Calculated properties

According to PBEsol on rescaled r2SCAN geometries, a free-standing (100) slab, 0.38 nm thick, of metallic rhodium (Rh) in Fm-3m (2 atomic layers, 300 K, current along [001]) (remark: not checked against measurements; functionals differ widely on its moments) has a ballistic conductance per width (Fermi level shifted by -0.2 eV) of 13.1 G₀/nm, a ballistic conductance per width (Fermi level shifted by -0.1 eV) of 13.5 G₀/nm, a ballistic conductance per width (Fermi level shifted by +0.1 eV) of 11.7 G₀/nm and a ballistic conductance per width (Fermi level shifted by +0.2 eV) of 9.83 G₀/nm. At the RPBE on rescaled r2SCAN geometries level, a free-standing (110) slab, 1.77 nm thick, of iridium (Ir) in Fm-3m (13 atomic layers, 300 K, current along [1-10]) (remark: not checked against measurements) shows a ballistic conductance per width of 33.7 G₀/nm, a ballistic conductance per cross-sectional area of 1.46 ×10¹⁵ S/m², a ratio to the bulk's ballistic conductance per area of 0.732 and a ratio to the bulk's conductivity (at the same constant relaxation time) of 0.556. At the r²SCAN level, a free-standing 1.18 nm thick (111) film of Al3Sc in Pm-3m (5 atomic layers, with 3.5 O atoms/nm² adsorbed in an ordered layer on the top face, 300 K, current along [10-1]) (remark: not checked against measurements) shows a ballistic conductance per width (Fermi level shifted by -0.2 eV) of 5.85 G₀/nm, a ballistic conductance per width (Fermi level shifted by -0.1 eV) of 5.57 G₀/nm, a ballistic conductance per width (Fermi level shifted by +0.1 eV) of 5.24 G₀/nm and a ballistic conductance per width (Fermi level shifted by +0.2 eV) of 5.10 G₀/nm. At the RPBE on rescaled r2SCAN geometries level, a free-standing (100) slab, 1.1 nm thick, of molybdenum (Mo) in Im-3m (7 atomic layers, with 10.1 Cl atoms/nm² adsorbed in an ordered layer on the top face, 300 K, current along [011]) (remark: not checked against measurements; the adsorbed atoms are so close that they probably repel and overlap) shows a ballistic conductance per width of 11.7 G₀/nm, a ballistic conductance per cross-sectional area of 0.820 ×10¹⁵ S/m², a ratio to the bulk's ballistic conductance per area of 0.702 and a ratio to the bulk's conductivity (at the same constant relaxation time) of 0.334. At the PBEsol + non-self-consistent spin-orbit coupling on rescaled r2SCAN geometries level, a free-standing (10-10) slab, 1.9 nm thick, of osmium (Os) in P6_3/mmc (16 atomic layers, both faces Os-terminated and cut 0.79 Å above the next layer, 300 K, current along [1-210]) (remark: not checked against measurements; functionals differ widely on its moments) shows a ballistic conductance per width (Fermi level shifted by -0.2 eV) of 25.8 G₀/nm, a ballistic conductance per width (Fermi level shifted by -0.1 eV) of 25.9 G₀/nm, a ballistic conductance per width (Fermi level shifted by +0.1 eV) of 27.2 G₀/nm and a ballistic conductance per width (Fermi level shifted by +0.2 eV) of 27.8 G₀/nm. At the r²SCAN level, a free-standing (110) slab, 0.7 nm thick, of niobium metal (Nb) in Im-3m (3 atomic layers, 300 K, current along [001]) (remark: not checked against measurements) shows a ballistic conductance per width of 15.4 G₀/nm, a ballistic conductance per cross-sectional area of 1.69 ×10¹⁵ S/m², a ratio to the bulk's ballistic conductance per area of 0.886 and a ratio to the bulk's conductivity (at the same constant relaxation time) of 0.900. At the PBEsol + non-self-consistent spin-orbit coupling on rescaled r2SCAN geometries level, a free-standing (001) slab, 0.78 nm thick, of moly disilicide (MoSi2) in I4/mmm (6 atomic layers, both faces Si-terminated and cut 1.29 Å above the next Mo layer, 300 K, current along [110]) (remark: not checked against measurements; very sensitive to the Fermi level) shows a ballistic conductance per width of 3.76 G₀/nm, a ballistic conductance per cross-sectional area of 0.374 ×10¹⁵ S/m², a ratio to the bulk's ballistic conductance per area of 3.09 and a ratio to the bulk's conductivity (at the same constant relaxation time) of 2.34. According to PBEsol + non-self-consistent spin-orbit coupling on rescaled r2SCAN geometries, a free-standing 0.47 nm thick (10-10) film of Ru in P63/mmc (4 atomic layers, both faces Ru-terminated and cut 0.78 Å above the next layer, 300 K, current along [1-210]) (remark: not checked against measurements) has a ballistic conductance per width of 8.69 G₀/nm, a ballistic conductance per cross-sectional area of 1.44 ×10¹⁵ S/m², a ratio to the bulk's ballistic conductance per area of 0.990 and a ratio to the bulk's conductivity (at the same constant relaxation time) of 0.619. At the r²SCAN level, a free-standing (111) slab, 0.95 nm thick, of elemental silver (Ag) in Fm-3m (4 atomic layers, 300 K, current along [10-1]) (remark: not checked against measurements) shows a ballistic conductance per width of 11.5 G₀/nm, a ballistic conductance per cross-sectional area of 0.942 ×10¹⁵ S/m², a ratio to the bulk's ballistic conductance per area of 1.04 and a ratio to the bulk's conductivity (at the same constant relaxation time) of 0.998. According to PBEsol, a free-standing (111) slab, 2.2 nm thick, of cobalt metal (Co) in Fm-3m (11 atomic layers, 300 K, current along [10-1]) (remark: not checked against measurements) has a ballistic conductance per width (Fermi level shifted by -0.2 eV) of 33.8 G₀/nm, a ballistic conductance per width (Fermi level shifted by -0.1 eV) of 35.5 G₀/nm, a ballistic conductance per width (Fermi level shifted by +0.1 eV) of 37.9 G₀/nm and a ballistic conductance per width (Fermi level shifted by +0.2 eV) of 40.2 G₀/nm. According to PBEsol on rescaled r2SCAN geometries, a free-standing (111) slab, 1.86 nm thick, of copper (Cu) in Fm-3m (9 atomic layers, with 9 N atoms/nm² adsorbed in an ordered layer on the top face, 300 K, current along [10-1]) (remark: not checked against measurements) has a ballistic conductance per width of 19.0 G₀/nm, a ballistic conductance per cross-sectional area of 0.796 ×10¹⁵ S/m², a ratio to the bulk's ballistic conductance per area of 0.673, a ratio to the bulk's conductivity (at the same constant relaxation time) of 0.479 and a ratio to the clean film's ballistic conductance (along the same crystal direction) of 0.666. At the RPBE on rescaled r2SCAN geometries level, a free-standing (100) slab, 0.8 nm thick, of aluminium (Al) in Fm-3m (4 atomic layers, 300 K, current along [011]) (remark: not checked against measurements) shows a ballistic conductance per width (Fermi level shifted by -0.2 eV) of 14.9 G₀/nm, a ballistic conductance per width (Fermi level shifted by -0.1 eV) of 15.4 G₀/nm, a ballistic conductance per width (Fermi level shifted by +0.1 eV) of 15.9 G₀/nm and a ballistic conductance per width (Fermi level shifted by +0.2 eV) of 16.1 G₀/nm. According to RPBE on rescaled r2SCAN geometries, a free-standing (0001) slab, 1.11 nm thick, of molybdenum monophosphide (MoP) in P-6m2 (7 atomic layers, both faces P-terminated, 300 K, current along [1-100]) (remark: not checked against measurements; very sensitive to the Fermi level) has a ballistic conductance per width of 4.31 G₀/nm, a ballistic conductance per cross-sectional area of 0.298 ×10¹⁵ S/m², a ratio to the bulk's ballistic conductance per area of 0.500 and a ratio to the bulk's conductivity (at the same constant relaxation time) of 0.279. At the PBEsol on rescaled r2SCAN geometries level, a free-standing (111) slab, 1.12 nm thick, of cobalt disilicide (CoSi2) in Fm-3m (11 atomic layers, both faces Si-terminated and cut 1.53 Å above the next Si layer, 300 K, current along [10-1]) (remark: not checked against measurements) shows a ballistic conductance per width (Fermi level shifted by -0.2 eV) of 11.6 G₀/nm, a ballistic conductance per width (Fermi level shifted by -0.1 eV) of 10.6 G₀/nm, a ballistic conductance per width (Fermi level shifted by +0.1 eV) of 10.6 G₀/nm and a ballistic conductance per width (Fermi level shifted by +0.2 eV) of 10.3 G₀/nm. At the RPBE on rescaled r2SCAN geometries level, a free-standing 1.12 nm thick (110) film of W in Im-3m (5 atomic layers, 300 K, current along [1-1-1]) (remark: not checked against measurements) shows a ballistic conductance per width (Fermi level shifted by -0.2 eV) of 15.6 G₀/nm, a ballistic conductance per width (Fermi level shifted by -0.1 eV) of 15.7 G₀/nm, a ballistic conductance per width (Fermi level shifted by +0.1 eV) of 18.4 G₀/nm and a ballistic conductance per width (Fermi level shifted by +0.2 eV) of 19.7 G₀/nm. According to PBEsol on rescaled r2SCAN geometries, a free-standing (100) slab, 0.75 nm thick, of ruthenium monoaluminide (RuAl) in Pm-3m (5 atomic layers, both faces Al-terminated, with 5.6 Cl atoms/nm² adsorbed in an ordered layer on the top face, 300 K, current along [011]) (remark: not checked against measurements) has a ballistic conductance per width (Fermi level shifted by -0.2 eV) of 8.15 G₀/nm, a ballistic conductance per width (Fermi level shifted by -0.1 eV) of 7.29 G₀/nm, a ballistic conductance per width (Fermi level shifted by +0.1 eV) of 5.12 G₀/nm and a ballistic conductance per width (Fermi level shifted by +0.2 eV) of 5.29 G₀/nm. At the r²SCAN level, a free-standing (111) slab, 1.43 nm thick, of gold (Au) in Fm-3m (6 atomic layers, 300 K, current along [10-1]) (remark: not checked against measurements) shows a ballistic conductance per width (Fermi level shifted by -0.2 eV) of 16.5 G₀/nm, a ballistic conductance per width (Fermi level shifted by -0.1 eV) of 16.8 G₀/nm, a ballistic conductance per width (Fermi level shifted by +0.1 eV) of 16.9 G₀/nm and a ballistic conductance per width (Fermi level shifted by +0.2 eV) of 17.1 G₀/nm. According to RPBE on rescaled r2SCAN geometries, a free-standing (111) slab, 0.23 nm thick, of titanium monoaluminide (TiAl) in P4/mmm (indices of the four-atom cell, 1 atomic layer, 300 K, current along [1-10]) (remark: not checked against measurements) has a ballistic conductance per width (Fermi level shifted by -0.2 eV) of 3.57 G₀/nm, a ballistic conductance per width (Fermi level shifted by -0.1 eV) of 3.78 G₀/nm, a ballistic conductance per width (Fermi level shifted by +0.1 eV) of 4.42 G₀/nm and a ballistic conductance per width (Fermi level shifted by +0.2 eV) of 4.92 G₀/nm. At the RPBE on rescaled r2SCAN geometries level, a free-standing (111) slab, 0.37 nm thick, of titanium mononitride (TiN) in Fm-3m (3 atomic layers, both faces Ti-terminated, 300 K, current along [1-21]) (remark: not checked against measurements) shows a ballistic conductance per width (Fermi level shifted by -0.2 eV) of 3.09 G₀/nm, a ballistic conductance per width (Fermi level shifted by -0.1 eV) of 4.67 G₀/nm, a ballistic conductance per width (Fermi level shifted by +0.1 eV) of 4.99 G₀/nm and a ballistic conductance per width (Fermi level shifted by +0.2 eV) of 5.38 G₀/nm. According to RPBE on rescaled r2SCAN geometries, a free-standing (112) slab, 0.44 nm thick, of niobium monophosphide (NbP) in I4_1md (4 atomic layers, unlike faces with the top one Nb-terminated, 300 K, current along [1-10]) (remark: not checked against measurements; gapped, so only thermal carriers conduct and the value is very unsure) has a ballistic conductance per width of 0.249 G₀/nm, a ballistic conductance per cross-sectional area of 0.0439 ×10¹⁵ S/m², a ratio to the bulk's ballistic conductance per area of 0.641 and a ratio to the bulk's conductivity (at the same constant relaxation time) of 0.254. At the PBEsol + non-self-consistent spin-orbit coupling on rescaled r2SCAN geometries level, a free-standing (100) slab, 0.83 nm thick, of iridium monosilicide (IrSi) in Pnma (9 atomic layers, both faces Si-terminated and cut 1.00 Å above the next Ir layer, 300 K, current along [001]) (remark: not checked against measurements) shows a ballistic conductance per width (Fermi level shifted by -0.2 eV) of 5.55 G₀/nm, a ballistic conductance per width (Fermi level shifted by -0.1 eV) of 6.08 G₀/nm, a ballistic conductance per width (Fermi level shifted by +0.1 eV) of 5.93 G₀/nm and a ballistic conductance per width (Fermi level shifted by +0.2 eV) of 5.80 G₀/nm. At the RPBE on rescaled PBEsol geometries level, a free-standing (110) slab, 1.11 nm thick, of platinum (Pt) in Fm-3m (8 atomic layers, 300 K, current along [1-10]) (remark: not checked against measurements) shows a ballistic conductance per width of 26.2 G₀/nm, a ballistic conductance per cross-sectional area of 1.80 ×10¹⁵ S/m², a ratio to the bulk's ballistic conductance per area of 0.896 and a ratio to the bulk's conductivity (at the same constant relaxation time) of 0.716. At the r2SCAN on rescaled PBEsol geometries level, a free-standing (110) slab, 1.4 nm thick, of cobalt monoaluminide (CoAl) in Pm-3m (7 atomic layers, 300 K, current along [1-10]) (remark: not checked against measurements) shows a ballistic conductance per width of 6.75 G₀/nm, a ballistic conductance per cross-sectional area of 0.374 ×10¹⁵ S/m², a ratio to the bulk's ballistic conductance per area of 0.987 and a ratio to the bulk's conductivity (at the same constant relaxation time) of 0.832. According to r²SCAN, a free-standing 1.02 nm thick (100) film of RuSi in Pm-3m (7 atomic layers, both faces Si-terminated, 300 K, current along [010]) (remark: not checked against measurements; magnetic here, unlike the bulk, perhaps spuriously; functionals differ widely on its moments) has a ballistic conductance per width of 7.02 G₀/nm, a ballistic conductance per cross-sectional area of 0.533 ×10¹⁵ S/m², a ratio to the bulk's ballistic conductance per area of 1.23, a ratio to the bulk's conductivity (at the same constant relaxation time) of 0.696 and a share of the ballistic conductance in the majority spin channel of 46 %.